Computed values

We ran r²SCAN with a full core hole on an O atom (neighbours Ga at 1.91 Å (which has 3 O), Zn at 2.02 Å (4 O), Zn at 2.07 Å (4 O), Zn at 2.08 Å (4 O); 2.74 Å from the defect) at an O vacancy (charge 0; the missing O was bonded to 2 Ga and 1 Zn; nearest metals Ga at 1.4 Å, Ga at 1.5 Å, Zn at 2.8 Å, In at 2.9 Å and In at 3.4 Å) in amorphous InGaZnO4 (a-InGaZnO4) (smeared by 1 eV, energy axis anchored to the peak position measured for ZnO) (remark: such values missed their lab check; a learned potential made the glass; includes a lasting rearrangement of the glass) and found that its onset of the O K-edge absorption (where the cross-section reaches 0.25 Mb) is 532.07 eV, its centroid of the O K-edge absorption (over 528 to 548 eV) is 538.53 eV, its peak energy of the O K-edge absorption (1st of 3 peaks) is 534.1 eV, its peak energy of the O K-edge absorption (2nd of 3 peaks) is 537.4 eV and its peak energy of the O K-edge absorption (3rd of 3 peaks) is 546.2 eV.